Computed values

θ-Al2O3 in C2/m, Mg on Al's site next to Mg on Al's site, in its lowest form at each charge by HSEsol (remark: the pair may not be bound; not checked against measurements) => trap level E_t − E_v (-/0) 0.64 eV, shift per unit pressure of the (0/-1) defect level measured from the valence band edge, E_T − E_V -3 meV/GPa, pressure dependence of the (0/-1) level depth below E_C, d(E_C − E_T)/dP 48 meV/GPa
solid Cr(C9H10S)(CO)3 (C9H10S has SMILES CC1SCc2ccccc21), molecular crystal, space group P21, 2 formula units per primitive cell by r2SCAN+rVV10//rev-vdW-DF2 (remark: the same calculation in rev-vdW-DF2 missed its lab check on differences between like compounds; melting and decomposition are ignored) => log10(p_vap/Pa) at 25 °C -4.6, log10(p_vap/Pa) at 100 °C -0.4, log10(p_vap/Pa) at 150 °C 1.6, log10(p_vap/Pa) at 200 °C 3.1, T_subl at p_sat = 1 Torr 439 K
F-adsorbed Ir(100) (θ = 10.2 F/nm², initially adsorbate-free surface), reaction HF(g) → F(surface) + 1/2 H2(g), 1.18 nm² cell by r2SCAN+rVV10 (remark: this method missed its lab check) => coverage-averaged reaction energy, 0 → this coverage -0.04 eV
the aqueous reaction HF + Al(OH)2(NHAlF2(H2O))(H2O) → Al(OH)2(NH2)(H2O) + AlF3(H2O), undissociated molecules at 1 mol/L in pure water, no explicit solvent by PBE0-D3(BJ)/SMD//B3LYP-D4 (remark: checked against only a few measurements; the continuum hydrates HF too weakly) => G(products) − G(reactants) at 25 °C -74.7 kJ mol⁻¹
amorphous Ga-Zn oxide (Ga:Zn = 5:1), O atom (bonded to 2 Ga and 1 Zn; 3.65 Å from the defect) at interstitial H (charge -1; as H on metal; nearest metals Zn at 1.7 Å, Ga at 1.7 Å, Ga at 2.6 Å, Ga at 2.6 Å and Ga at 3.3 Å) by HSE06 on r2SCAN geometries (remark: such values missed their lab check; a learned potential made the glass; usually not the lowest form at this charge) => ¹⁷O quadrupolar coupling constant C_Q 5.27 MHz
a-GeS2, one CO2 molecule by transition-state theory on PBE0-D3(BJ) on r2SCAN+rVV10 geometries (remark: not checked against measurements; a learned potential made the glass; uncertain by an order of magnitude or more; a real film may be far more permeable; in some cells the barrier is only a lower bound for its path) => log10 P (P in mol m⁻¹ s⁻¹ Pa⁻¹, dilute gas, 200 °C, median of 5 cells) -18.6, log10 P (P in mol m⁻¹ s⁻¹ Pa⁻¹, dilute gas, 400 °C, median of 5 cells) -17.5
amorphous In-Zn mixed oxide with a molar In-to-Zn ratio of 1:2, O atom (neighbours Zn at 1.92 Å (which has 4 O), Zn at 1.95 Å (4 O), In at 2.09 Å (6 O); 3.96 Å from the defect) at an O vacancy (charge 0; the missing O was bonded to 2 In and 2 Zn; nearest metals In at 1.5 Å, Zn at 1.9 Å, In at 2.6 Å, Zn at 3.0 Å and Zn at 3.0 Å), 1 eV broadening, energy scale calibrated to ZnO's measured peak by r2SCAN with a full core hole (remark: such values missed their lab check; a learned potential made the glass) => oxygen K-edge XAS onset (0.25 Mb cross-section threshold) 531.25 eV, centre of gravity of the oxygen K-edge X-ray absorption spectrum over 528–548 eV 538.61 eV, O K-edge XANES peak energy (peak 1 of 3) 532.8 eV, photon energy of O K-edge absorption peak 2 of 3 537.6 eV, O K-edge absorption peak energy (3rd of 3 peaks) 543.8 eV
a shorted capacitor of wurtzite Al0.67Sc0.33N (0001) between W(110) electrodes, 8 cation planes thick, ordered alloy with zigzag chains of the rarer cation, bcc W strained to fit the film, abrupt single-domain model, with 1 N added for each outermost cation at its top interface, polarized away from the top interface, planes counted from the interface that the polarization points away from by r2SCAN+rVV10 (remark: not checked against measurements; an electrode reconstructed) => out-of-plane component of the cation–anion relative polar displacement for cation layer 1 0.43 Å, out-of-plane component of the cation–anion relative polar displacement for cation layer 2 0.46 Å, out-of-plane component of the cation–anion relative polar displacement for cation layer 3 0.46 Å, out-of-plane component of the cation–anion relative polar displacement for cation layer 4 0.46 Å, out-of-plane component of the cation–anion relative polar displacement for cation layer 5 0.46 Å, out-of-plane component of the cation–anion relative polar displacement for cation layer 6 0.46 Å
wurtzite AlN in P6_3mc, No. 186, Ag-for-Al substitution, net spin 1 μB at charge -1 and 0 μB at charge -2 by HSE06 => trap level E_t − E_v (2-/-) 2.44 eV, trap depth E_c − E_t (2-/-) 3.15 eV
NH2/NH-terminated β-Si3N4(0001) (6.0 and 6.0 nm⁻², respectively), etch step (*N)2TiF2 + HF(g) + H2O(g) → (*N)TiF3 + *NH + H2O(g) (HF breaking the Ti-N back bond, with H2O as the proton's relay; once the site has reacted with 1 HF; Ti in place of the reacting Si atom; the site also has a dative bond to *NH2), 1.50 nm² cell by RPBE//r2SCAN+rVV10 (remark: r2SCAN+rVV10 missed its lab check on barriers) => energy barrier from the adsorbed state 1.14 eV, relative energy of the transition state, with the separated reactants as zero 0.53 eV, barrier for the reverse step, starting from an intermediate 0.97 eV
single Mg adatom, θ-TaN(0001) with full NH coverage in place of the next N by transition-state theory on rev-vdW-DF2 (remark: the same calculation in r2SCAN+rVV10 missed its lab check on barriers; an idealized termination) => Γ_hop per path in the easiest direction at 25 °C 250 s⁻¹, Γ_hop per path in the easiest direction at 100 °C 33000 s⁻¹, Γ_hop per path in the easiest direction at 250 °C 8.7e+06 s⁻¹, Γ_hop per path in the easiest direction at 400 °C 1.9e+08 s⁻¹
aqueous-phase [Pb(HSO4)(H2O)5]+, roughly octahedral, singlet, ligand bound by 1 sulfuryl O, protonated at sulfuryl O; ligand, in any protonation state: sulfate by B3LYP-D4/C-PCM with no outer waters => harmonic frequency of the highest-energy normal mode 3834 cm-1
elementary step CHCHCHCHCCHCH* → CHCHCCHCCHCH* + H* on the Al/Cu-terminated η2-CuAl(001) surface, with cell axes ordered b < c < a by harmonic transition-state theory on rev-vdW-DF2 (remark: this method missed its lab check on barriers) => log10 of the forward rate coefficient in s⁻¹ at 200 °C 3.9, log10 of the forward rate coefficient in s⁻¹ at 300 °C 5.6, log10 of the forward rate coefficient in s⁻¹ at 400 °C 6.8, log10 of the site-normalized backward rate constant in s⁻¹ at unit coverages, 300 °C 3.7
CH3CH2I* → C2H5* + I* on Ru(0001) with 3.1 Me-amd per nm², 1.59 nm² cell, Me-amd: N,N'-dimethylacetamidinate by rev-vdW-DF2 (remark: this method missed its lab check on clean surfaces' barriers; any barrier to entering the layer is left out) => transition-state level on the energy profile, with the gas-phase reactant as zero -0.31 eV
single gold atom on the (0001) face of hafnium by PBEsol (remark: the same calculation in r2SCAN+rVV10 missed its lab check on barriers) => activation energy for adatom hopping along the easiest direction 0.214 eV
the aqueous equilibrium [MoO2(C2H2O4)(C2O4)(OH)]⁻ + C2H2O4 ⇌ [MoO2(C2HO4)(C2H2O4)(C2O4)]⁻ + H2O, ligand, in any protonation state: oxalate by ωB97M-V/SMD//B3LYP-D4 with 12 explicit outer waters (remark: not checked against measurements, and ωB97M-V/SMD's mean absolute error on binding constants is 2.5 log units) => base-10 logarithm of the equilibrium constant at 25 °C -2.6, standard reaction Gibbs energy at 25 °C 15.0 kJ mol⁻¹
CuAu-I ordered InGaAs2 in P-4m2, C on As's site next to interstitial H, In and Ga in alternate (001) planes (the real alloy is mostly random), charge 0, Cs symmetry, local vibrational mode: the 6th highest of 6 by r²SCAN (remark: the structure may be metastable in r2SCAN) => harmonic frequency shift on replacing the defect's hydrogen with deuterium -13.8 cm-1, harmonic H/D frequency ratio with the defect's H replaced by D 1.036, ¹²C→¹³C isotope shift of the harmonic frequency for the defect's C atom -13.0 cm-1
Ru2Al3 in I4/mmm, dissolved La, rich limits set by the pure elements or spontaneous vacancies, ignoring other compounds by PBEsol on r2SCAN geometries (remark: the same calculation in r2SCAN missed its lab check) => equilibrium activation energy Q for diffusion via Ru vacancies in the Ru-rich limit, measured from its lowest-energy site 7.04 eV, equilibrium activation energy for diffusion by the Al vacancy mechanism, relative to its most stable site (Ru-rich limit) 2.97 eV, equilibrium activation energy for diffusion by the Ru vacancy mechanism, relative to its most stable site (Al-rich limit) 3.12 eV, equilibrium activation energy Q for diffusion via Al vacancies in the Al-rich limit, measured from its lowest-energy site 4.63 eV
amorphous Ga-Zn mixed oxide with a molar Ga-to-Zn ratio of 1:1, O atom (bonded to 4 Zn; 3.11 Å from the defect) at an O vacancy holding one H (charge +1; as H on metal; the missing O was bonded to 2 Ga and 2 Zn; nearest metals Ga at 1.8 Å, Ga at 2.1 Å, Zn at 2.4 Å, Zn at 2.4 Å and Zn at 3.5 Å) by r²SCAN (remark: such values missed their lab check; a learned potential made the glass) => ¹⁷O quadrupolar coupling constant C_Q -1.18 MHz, electric-field-gradient (EFG) asymmetry η 0.35
Nb4N3 in I4/mmm, No. 139, Os dissolved, rich limits set by the pure elements or spontaneous vacancies, ignoring other compounds by PBEsol on r2SCAN geometries (remark: not checked against measurements) => Q_int (equilibrium, Nb-rich, from the most stable site) 6.36 eV, Q_int (equilibrium, N-rich, from the most stable site) 8.40 eV
CuAl2 in I4/mcm, No. 140, La-for-Cu substitution by r²SCAN (remark: not checked against measurements; the whole cell distorts, so it may depend on the cell's size) => defect formation energy of dissolved La, chemical potentials fixed by bulk La and bulk Cu 3.36 eV
Ga7AlAs8 in F-43m, No. 216, Bi-for-As substitution, an ordered alloy, on the 16e site with 4 Ga neighbours at a mean 2.46 Å, with the pure elements as reservoirs by HSE06 (remark: not checked against measurements) => ΔH_f (E_F = E_VBM + E_g/2) 1.33 eV, energetically most favorable charge state, Fermi level halfway between VBM and CBM 0.00 e, formation energy at the VBM for charge state 0 1.33 eV
sinoite (Si2N2O), Cu-for-Si substitution, net spin 3 μB at charge 0 and 2 μB at charge -1 by HSE06 (remark: such values missed their lab check) => Franck–Condon relaxation energy in charge state 0 after a vertical transition from charge state -1 0.63 eV, dimensionless Huang–Rhys coupling constant S for the defect relaxing in charge state 0 from its charge -1 geometry 9.8, effective mode energy in charge state 0, one-dimensional 0/-1 configuration coordinate 49 meV, Franck–Condon relaxation energy in charge state -1 after a vertical transition from charge state 0 0.79 eV, dimensionless Huang–Rhys coupling constant S for the defect relaxing in charge state -1 from its charge 0 geometry 12, effective mode energy in charge state -1, one-dimensional 0/-1 configuration coordinate 55 meV
bilayer of WSiGeN4 (N-Si-N-W-N-Ge-N from the bottom) on MoSi2N4 midway between AbBcBbA BcCaCcB and AbBcBbA CaAbAaC stacking, sites lettered from the bottom, anions in capitals, strained to a common lattice by HSE06-D3(BJ) on r2SCAN+rVV10 geometries (remark: not checked against measurements; sensitive to the layer spacing, which this method didn't relax) => energy referenced to the AbBcBbA BcCaCcB stacking configuration 18.52 meV per unit cell